Calculated properties

[HSE] monoclinic HfO2, oxygen self-interstitial (O_i), total magnetization (μB): 1 for q = +1, 0 for q = 0 (remark: one vibration describes it poorly; such values missed their lab check): effective phonon frequency ħΩ for charge state +1 in the +1/0 configuration coordinate diagram = 24 meV, Huang–Rhys factor in charge state 0, starting from the geometry of charge state +1 = 54, effective phonon frequency ħΩ for charge state 0 in the +1/0 configuration coordinate diagram = 30 meV, FWHM at 0 K of the luminescence from electron capture by a centre of charge +1 = 0.42 eV